Benchmark for Ti8C5 (R-3m)

Lattice constant a. Calculations give 6.075 Å with GGA-PBEsol, 6.127 Å with r²SCAN and 6.134 Å with GGA-PBE. Measurements give 6.115 Å (trigonal ordered).

Lattice constant c. Calculations give 14.73 Å with GGA-PBEsol, 14.88 Å with GGA-PBE and 14.86 Å with r²SCAN. In the lab it is 14.9 Å (trigonal ordered).